DFT results

At the r²SCAN+rVV10 level, an adsorbed Pd2 cluster on an α-cristobalite SiO₂(101) slab with areal densities of 2.4 nm⁻² for OSi(CH3)3 and 2.4 nm⁻² for OH (most stable 3D or vertical isomer) (remark: may include a change of the surface itself; an atom lies within the surface) shows a shortest Pd-Pd distance within the cluster of 2.52 Å, a shortest distance to a surface H atom of 1.91 Å, a net Bader charge on the cluster of 0.03 e, a net Hirshfeld spin moment on the cluster of 0.0 μB and an adhesion energy against the free cluster frozen in this shape (positive if bound) of 2.10 eV.
At the r²SCAN+rVV10 level, a 5-atom Pd cluster on bare NiAl(110) (lowest heaped or upright form) shows a shortest Pd-Pd distance within the cluster of 2.66 Å, a shortest distance to a surface Al atom of 2.40 Å, a net Bader charge on the cluster of -3.36 e, a net Hirshfeld spin moment on the cluster of 0.0 μB and an adhesion energy against the free cluster frozen in this shape (positive if bound) of 11.61 eV.